Simulation summary

We ran r²SCAN+rVV10 on an NbOI2-type monolayer of NbOFCl (F above, Cl below) (uniform polarization switching, lattice not relaxed along the path) (remark: not checked against measurements) and found that its switching barrier is 5.95 meV per 8-atom cell.